Simulation summary

At the DFT (r2SCAN) level, CaCu9Cd2 (P4/mbm) shows a shear modulus of 41 GPa and a tensile modulus of 109 GPa.

According to DFT (r2SCAN), Zn2SnGeN4 (I-4) has a shear modulus of 83 GPa and a tensile modulus of 215 GPa.

According to DFT (r2SCAN), post-perovskite NaIrO₃ has a shear modulus of 57 GPa and a tensile modulus of 147 GPa.

At the DFT (r2SCAN) level, beta-NaFeO2-type LiGaS₂ shows a shear modulus of 24 GPa and a tensile modulus of 62 GPa.